{"compound": "Cd5Zn2Se7", "space_group": "R3m, no. 160", "method": "HSE06", "unit-cell edge length a [Å]": 4.247, "lattice constant c [Å]": 73.33, "crystallographic density D_x [g/cm³]": 5.418, "mean nearest-neighbour distance [Å]": 2.574, "min. Se–1NN distance [Å]": 2.462, "longest Se bond length in the first coordination shell [Å]": 2.657}
{"compound": "FrLiHgTe2", "space_group": "I-4m2, no. 119", "method": "PET-MAD-S 1.6 (machine-learned potential)", "polycrystalline shear modulus in the Voigt-Reuss-Hill approximation [GPa]": 12.39, "E_Hill [GPa]": 31.16, "elastic constant C11 [GPa]": 42.88, "elastic constant C12 [GPa]": 5.96, "elastic constant C13 [GPa]": 14.35, "elastic constant C33 [GPa]": 38.17}
{"compound": "Na2HgSiS3Se", "space_group": "Cm, no. 8", "method": "BEEF-vdW", "electron band mass [mₑ]": 0.22}
{"compound": "LaSn", "space_group": "Pm-3m, no. 221", "method": "BEEF-vdW", "remark": "doubtful: the cell is unstable against strain in DFT", "elastic constant C11 [GPa]": -4.58, "elastic constant C12 [GPa]": 75.66, "elastic constant C44 [GPa]": -11.61}
{"compound": "ordered Hf0.5Ti0.5O2", "space_group": "Pm, no. 6", "method": "QSGW", "calculated band-gap energy [eV]": 4.63, "lab value": "Hf0.5Ti0.5O2 (orthorhombic, Pbcn): optical gap 3.42 eV (film, annealed, indirect allowed transition, XPS Hf:Ti 0.38:0.62, optical absorption)"}
{"compound": "In2SbSe", "space_group": "R-3m", "method": "BLYP", "remark": "doubtful: it includes the strain energy of another functional's geometry", "formation energy from the elements [eV atom⁻¹]": -0.13}
{"compound": "Ir2Bi5O12", "space_group": "C2/m, no. 12", "system": "+0.75% [001]/[010] shear strain", "method": "r²SCAN", "density of states within about 0.4 eV of the Fermi energy [states/eV per atom]": 0.296, "total energy per atom referenced to zero strain [meV atom⁻¹]": 0.108, "shearing stress [GPa]": 0.326}
{"compound": "CaNi2Al", "space_group": "P4/mmm", "method": "r2SCAN+rVV10", "remark": "doubtful", "⟨v_F⟩ [10⁵ m/s]": 4.073}
{"compound": "CuGa2Te4", "space_group": "I-42m, no. 121", "system": "initial structure Fmm2", "method": "GGA-PBEsol", "bulk modulus [GPa]": 37}
{"compound": "CoNi3Fe4", "space_group": "R3m, no. 160", "method": "EAM (force field)", "remark": "without LO-TO splitting", "highest phonon wavenumber at q = 0 (without LO–TO splitting) [cm⁻¹]": 296}
{"compound": "YInS3", "space_group": "Cmc21", "method": "LDA", "calculated band-gap energy [eV]": 1.68}
{"compound": "Cr2Ru5Rh5", "space_group": "Pmmm, no. 47", "method": "rVV10", "remark": "doubtful: it includes the strain energy of another functional's geometry", "formation energy from the elements [eV atom⁻¹]": 0.07}